Computed values

| compound | symmetry | system | method | surface energy σ [J m-2] |
|---|---|---|---|---|
| Cu₃TlSe₂(110) surface | C2/m | t_film = 11.1 Å | hybrid DFT (HSE06) | 0.26 |